Simulation summary

crystal	symmetry	case	theory	remark	result
Au$_2$GaSn$_2$	Cmc2$_1$, #36	uniaxial strain ε = -1.2% along [010]	hybrid DFT (HSE06)	-	computed bandgap energy 0.00 eV
1T-TiS2	P-3m1	-1% uniaxial strain along [0001]	DFT-LDA	-	near-Fermi-level density of states (DOS, window half-width ≈ 0.2 eV) 0.224 states/eV per atom; average band velocity magnitude at E$_F$ 3.811 10⁵ m/s; E$_{strained}$ − E$_{unstrained}$ 0.405 meV per atom; σ (uniaxial, tension positive) -0.743 GPa
ScOCl	Pmmn	-	vdW-DF-cx	-	electron effective mass 1.76 m_e
PN2Cl5	P1	-	r2SCAN+D4	-	V/N 26.3 Å³ per atom
MgCoPt$_2$B	P4/mmm, #123	-	DFT (r2SCAN)	doubtful: the cell is unstable against strain in DFT	C11 387.7 GPa; C12 104.6 GPa; C13 99.98 GPa; C33 329.3 GPa; C44 65.96 GPa
Ta$_4$InC$_2$As	P$\bar{6}$m2, #187	-	DFT (PBEsol)	-	bulk modulus K 208 GPa
TlBiCl$_6$	R$\bar{3}$m, #166	-	PET-OMat-S (machine-learned potential)	-	lowest Γ-point phonon frequency excluding acoustic modes (imaginary reported as negative) -49.22 cm⁻¹
AsCl$_5$ (arsenic pentachloride)	P6$_3$/mmc, #194	at the lattice parameters of SbCl$_5$	DFT-LDA	-	electron effective mass 0.43 m_e